DFT results

Compound	Symmetry	System	Theory	Remark	Isotropic hyperfine interaction with the ²⁹Si nucleus [MHz]	²⁹Si dipolar hyperfine coupling T (A∥ = a_iso + 2T) [MHz]
diamond cubic Si	-	Zr_i center, charge +2, spin 1, about C3v symmetry, nucleus: Si with 4 Si at 2.35 to 2.53 Å and 1 Zr at 2.79 Å, 2.79 Å from the atom with the most spin, mean of 3 alike	DD-PBE0 on HSE06 geometries	the isotropic part lacks core polarization	2.90	-2.19
4H-SiC	P63mc	(Cl_C + V_C) complex, 4H polytype, charge +2, spin 1/2, on the quasi-cubic site of C and the quasi-cubic site of C, about C1 symmetry, nucleus: Si with 3 C at 1.87 to 1.91 Å and 1 Si at 2.62 Å, 3.2 Å from the atom with the most spin	PBEsol on HSE06 geometries	the isotropic part lacks core polarization	-175	-20.4